DFT results

At the PBEsol level, Cr3AlC2 MAX phase (space group P63/mmc) shows a shear modulus of 126 GPa and a Young's modulus of 316 GPa.

At the r2SCAN level, Sc5O7 (space group P-1) shows a shear modulus of 81 GPa and a Young's modulus of 204 GPa.

At the r2SCAN level, AlRbP (space group C2/m) shows a shear modulus of 21 GPa and a Young's modulus of 52 GPa.

At the r2SCAN level, layered NbLiO2 shows a shear modulus of 110.9 GPa and a Young's modulus of 272 GPa.

At the r2SCAN level, TaBi6O12 (space group R-3) shows a shear modulus of 31 GPa and a Young's modulus of 81 GPa.

According to r2SCAN, GaZnAsS (space group R3m) has a shear modulus of 42 GPa and a Young's modulus of 106 GPa.

At the r2SCAN+rVV10 level, Sc2SiSe (space group Cmcm) shows a shear modulus of 65 GPa and a Young's modulus of 158 GPa.

At the r2SCAN level, Pt3U (space group P6_3/mmc) shows a shear modulus of 42 GPa and a Young's modulus of 119 GPa.

At the PBEsol level, NiGd6Te2 (space group P-62m) shows a shear modulus of 36 GPa and a Young's modulus of 90 GPa.

At the r2SCAN level, AlCoMn2 (space group F-43m) shows a shear modulus of 93 GPa and a Young's modulus of 215 GPa.

According to r2SCAN, Nb2S (space group C2/m) has a shear modulus of 62 GPa and a Young's modulus of 161 GPa.

According to r2SCAN, SrCa(CO3)2 (space group Pmc21) has a shear modulus of 34 GPa and a Young's modulus of 88 GPa.

According to r2SCAN+rVV10, anti-Ruddlesden-Popper Ba4Sb2O (space group I4/mmm) has a shear modulus of 23 GPa and a Young's modulus of 58 GPa.

At the r2SCAN level, Co2TaB2 (space group C2/m) shows a shear modulus of 157 GPa and a Young's modulus of 394 GPa.

At the r2SCAN+rVV10 level, LiRb2Cl3 (space group Cmcm) shows a shear modulus of 11 GPa and a Young's modulus of 29 GPa.

According to r2SCAN, BaKPS4 (space group Pnma) has a shear modulus of 9 GPa and a Young's modulus of 23 GPa.

At the r2SCAN level, CrRh4 (space group I4/m) shows a shear modulus of 141 GPa and a Young's modulus of 353 GPa.

According to r2SCAN, CuPtY (space group Cmcm) has a shear modulus of 39 GPa and a Young's modulus of 105 GPa.

At the r2SCAN level, FeSi-type RuSi shows a shear modulus of 114 GPa and a Young's modulus of 291 GPa.

At the r2SCAN+U+rVV10 level, farringtonite-type Co3P2O8 (space group P2_1/c) shows a shear modulus of 34 GPa and a Young's modulus of 91 GPa.

According to r2SCAN, Al2Co3Sc (space group P-3m1) has a shear modulus of 96 GPa and a Young's modulus of 231 GPa.

At the r2SCAN+rVV10 level, anti-Ruddlesden-Popper Bi2Ba4O shows a shear modulus of 22.1 GPa and a Young's modulus of 55.4 GPa.

At the r2SCAN level, LaAg3Ni4O12 (space group Im-3) shows a shear modulus of 90 GPa and a Young's modulus of 235 GPa.

At the r2SCAN+rVV10 level, CaSiO3-walstromite shows a shear modulus of 46 GPa and a Young's modulus of 117 GPa.